Calculated properties

With a mean-field microkinetic model on optB88-vdW//rev-vdW-DF2 (worse than guessing on published processes), we obtain for thermal ALD of Ni2Al3 on Al-terminated Ni2Al3(10-11) from NiCp(NO), then Al(N(CH3)2)3, then H2 (doses: 10 Pa for 2 s then 100 Pa for 10 s then 100 Pa for 10 s, with 5 s purges) (remark: this model missed its lab check; growth from the precursor alone may be false; the model has no sink for the precursor's carbon, so any that stays limits growth; saturation is unsure, as dense layers rebuild the surface; no growth of Ni2Al3, with solid C favoured; that may be false, as this functional puts deposition too far uphill) a net Al growth per cycle at 200 °C of 0.00 atoms/nm², a net Ni growth per cycle at 200 °C of 0.00 atoms/nm², a net Al growth per cycle at 300 °C of 0.00 atoms/nm² and a net Ni growth per cycle at 300 °C of 0.00 atoms/nm².
With a mean-field microkinetic model on r²SCAN+rVV10//rev-vdW-DF2 (worse than guessing on published processes), we obtain for thermal ALD of CuAl2 on Al/Cu-terminated θ-CuAl2(101) from Cu(P(CH3)3)(acac), then Al(CH3CH(CH2)CH3)3 (doses: 10 Pa for 2 s then 100 Pa for 10 s, with 5 s purges, acac: acetylacetonate) (remark: this model missed its lab check; growth from the precursor alone may be false; the precursor already loosens a ligand as it lands; the model has no sink for the precursor's carbon, so any that stays limits growth; saturation is unsure, as dense layers rebuild the surface; no growth of CuAl2, with solid Al2O3 favoured; that may be false, as this functional puts deposition too far uphill; the co-reactant alone keeps depositing its own metal) a net Al growth per cycle at 100 °C of 0.00 atoms/nm² and a net Cu growth per cycle at 100 °C of 0.00 atoms/nm².